crystal & system & theory & remark & result \\
\hline
GeS$_2$ with an amorphous structure & reaction S-S + HCl → S-Cl + H-S of one molecule with one S-S bond, single bond picked as typical, 2.06 Å, attacked S with S/Ge neighbour counts 1/1, leaving S with S/Ge counts 1/1, angle 95° to the bond & rev-vdW-DF2 on r²SCAN+rVV10 geometries & not checked against measurements; a learned potential made the glass & energy of the molecule beside the bond before it reacts (relative to the free gas and the empty glass) -0.13 eV \\
gallium on the aluminum site near the interface of a-Al$_2$O$_3$ on a-InGa$_3$Zn$_2$O$_8$ & at a depth of 5.1 Å in amorphous Al$_2$O$_3$ from interface 1, 6-fold coordinated by O & HSE06 & one site in one model; this method missed its lab check; includes rebonding & vertical level above valence band of amorphous InGa3Zn2O8 (charge +1 to 0) 2.80 eV; relaxation energy after the vertical transition (charge +1 to 0) 1.81 eV; mass-weighted displacement ΔQ between the charge states (+1/0) 4.2 amu^½ Å \\
M-phase (P21/c) Hf$_{0.5}$Zr$_{0.5}$O$_2$ (001) film with 6 layers of metal ions and vacuum on both sides & Hf and Zr in alternate planes, 2×1 cell, bare, doped with 1 Ge for Hf per 53 Å² cell, dopants in the outermost cation layer at the face with the lower vacuum level before doping & r²SCAN on r²SCAN+rVV10 geometries & not checked against measurements; includes a lasting rearrangement of the host & solution energy (taking up rutile GeO2 and giving off monoclinic HfO2) -0.447 eV per Ge; change on doping in the vacuum-level step (face with the higher vacuum level before doping minus face with the lower vacuum level before doping) -0.68 eV \\
Al(CH3)2Cl adsorbed on Al-terminated γ-TiAl(110) precovered with 19.0 Ti per nm² & 1.37 nm² cell & rev-vdW-DF2 & the surface itself rearranges; the layer rearranges into a lower form than its reference; an adsorbed state may be short-lived; it may split as it lands & work function change on adsorption 0.06 eV; highest harmonic wavenumber of the adsorbate 3017 cm-1 \\
amorphous In-Ga-Zn oxide (In:Ga:Zn = 4:1:1) & O atom (bonded to 4 In; 2.79 Å from the defect) at an O vacancy (charge 0; the missing O was bonded to 4 In; nearest metals In at 1.6 Å, In at 1.9 Å, In at 2.0 Å, In at 2.7 Å and In at 3.6 Å) & r²SCAN & such values missed their lab check; a learned potential made the glass & quadrupole coupling C_Q of ¹⁷O -2.83 MHz; field-gradient asymmetry η 0.52 \\
amorphous In-Zn oxide (In:Zn = 2:1) & O atom (bonded to 1 In and 3 Zn; 2.74 Å from the defect) at interstitial H (charge -1; as a hydroxyl; nearest metals Zn at 2.4 Å, In at 2.5 Å, Zn at 2.8 Å, Zn at 2.8 Å and Zn at 2.9 Å) & r²SCAN & not checked against measurements; a learned potential made the glass; it may ionize in a larger cell; metals trap two of the electrons, and in HSE06 such forms are almost never as stable as charge +1; includes a lasting rearrangement of the glass; without the cell's charged background, about 0.2 eV higher per unit of positive charge; with the core hole its sign may differ & initial-state O 1s binding-energy shift (relative to its element's mean in the defect-free film) 0.08 eV; initial-state O 1s binding-energy shift (relative to the same atom without the defect) 0.02 eV \\
silicon dangling-bond defect with one germanium, one oxygen and one silicon neighbor close to the interface of SiO$_2$ on Si$_{0.5}$Ge$_{0.5}$(001) strained to the silicon lattice constant & 0.7 Å into the Si0.5Ge0.5 from interface 2, total charge 0, reaction: Si• + H2O → Si-OH + H & r²SCAN+rVV10 & one path at one site in one model; the released atom ends up bonded, not free; the bonds that change differ from those named; only one step of a longer route, starting from an intermediate; not checked against measurements & energy of the transition state relative to the neutral dangling bond alone and H2O in the gas 0.36 eV; energy of the final state relative to the neutral dangling bond alone and H2O in the gas -0.46 eV \\
single-layer Ga$_2$Se$_3$ with an α-In$_2$Se$_3$-type structure & at -2% biaxial strain, in a form with both metals fourfold, on the polar form's lattice & r²SCAN & not checked against measurements & energy relative to the polar form 54.16 meV per 5-atom cell \\
the reaction SiCl4* → SiCl3* + Cl* on Si/Ti-terminated Ti5Si3(0001) & - & rev-vdW-DF2 & this method missed its lab check; the program warned about an electronic state; the barrier may be too low, as DFT didn't follow the whole path & activation barrier from the adsorbed reactant 0.02 eV; energy of the transition state relative to the gas-phase reactant -2.33 eV \\
amorphous Ga-Zn oxide (Ga:Zn = 1:5) & Zn atom (bonded to 4 O; 3.53 Å from the defect) at an O vacancy holding one H (charge +1; as H on metal; the missing O was bonded to 1 Ga and 2 Zn; nearest metals Ga at 1.8 Å, Zn at 1.9 Å, Zn at 2.4 Å, Zn at 3.3 Å and Zn at 3.6 Å) & LAK on r²SCAN geometries & such values missed their lab check; a learned potential made the glass & quadrupole coupling C_Q of ⁶⁷Zn -22.8 MHz \\
Pd diffusion along the Cu(111)/β-Si$_3$N$_4$(0001) coincidence interface & 9:1 coincidence cell, rotation angle 0°, Si$_3$N$_4$ strained by -0.3% and -0.3% & PBEsol & the same calculation in r2SCAN missed its lab check; an idealized interface; may depend on the cell's width & activation energy in the easiest direction minus the bulk's -0.23 eV; activation energy in the easiest direction minus the bulk's, plus the segregation energy -0.36 eV \\
the reaction HCHO* → HCO* + H* on Mo(110) precovered with 10.7 O per nm² & 1.12 nm² cell & harmonic transition-state theory on RPBE//rev-vdW-DF2 & the layer has a lower arrangement that the search missed & log10 of the forward rate constant in s⁻¹ (200 °C) 4.8; log10 of the forward rate constant in s⁻¹ (300 °C) 6.3; log10 of the forward rate constant in s⁻¹ (400 °C) 7.3 \\